First-principles data

DFT-PBEsol run on low-cristobalite SiO2(101) (single-silanol coverage: 4.9 nm⁻²), band of the bend of OH bonded to Si (mixed with the Si-O stretch of OH bonded to Si; motion of the slab's own bonds; one mode per cell) at the reacting site before the step O-H* + Ru(EtCp)(dmpd) → O-Ru(dmpd)* + EtCpH (dmpd = 2,4-dimethylpentadienyl), simulation cell of 1.6 nm² (remark: not checked against measurements; rough, from few k-points) finished: IR intensity per cell summed over both in-plane directions = 110 km/mol